Calculated properties

## Ge2 Ir2 Np1 [C2/m, no. 12]
r²SCAN results
ρ: 13.14 g/cm^3
signed distance to the hull of all other phases (positive above): 190 meV/atom
cohesive energy (E_coh): 5.82 eV/atom
electronic density of states at the Fermi level N(E_F): 0.67 per eV per atom

## Ca2 Mg1 S4 Sn1 [P4/mmm, no. 123]
vdW-DF-cx results
mean atomic volume: 21.9 Å^3/atom

## Cr1 Hg3 O6 [P-1, no. 2], without spin polarization
r2SCAN+rVV10 results
mean atomic volume: 14.6 Å^3/atom

## F6 Ta1 Tl1 [R-3, no. 148]
r2SCAN+rVV10 results
magnetic moment: 0.00 μ_B/atom

## Hg1 Rb1 S3 Y1 [Cmcm, no. 63]
r2SCAN+rVV10 results
computed smallest direct gap: 2.33 eV

## Mn1 Ni1 O6 Tl2 [P2_1/c, no. 14]
r2SCAN+U results
formation enthalpy: -1.24 eV/atom

## B4 La1 Y1 [P6/mmm, no. 191]
r²SCAN results
magnetic moment: 0.00 μ_B/atom

## Co1 Te1 Y1 [F-43m, no. 216]
r²SCAN results
shear modulus G: 58 GPa
tensile modulus: 147 GPa

## CsCdAs [P63/mmc]
DD-RSH-CAM with spin-orbit coupling results
computed difference between the lowest direct and fundamental band gaps (E_dir − E_g) in DD-RSH-CAM: 0.00 eV

## delafossite CuCoO2 [R-3m, no. 166]
r2SCAN+U, of the electrons alone, at long wavelengths results
index of refraction: 3.020
n_max − n_min: 0.309

## Au3 Na1 Si2 [P6/mmm, no. 191]
PBE results
mean atomic volume: 20.2 Å^3/atom

## ReFe2Be20 [Fd-3m]
r²SCAN results
mean atomic volume: 8.7 Å^3/atom